First-principles data

Calculations on an In atom (bonded to 6 O; 2.52 Å from the defect) at interstitial H (charge +1; as a hydroxyl; nearest metals Zn at 2.5 Å, In at 2.5 Å, Ga at 2.7 Å, In at 2.7 Å and In at 2.9 Å) in amorphous multicomponent oxide with In, Ga and Zn cations in a mole ratio of 2:1:1 with HSE06 on r2SCAN geometries (remark: such values missed their lab check, which had only other elements; a learned potential made the glass; includes a lasting rearrangement of the glass; the sign means little, as η is near 1) yield a quadrupole coupling C_Q of ¹¹⁵In of -208 MHz.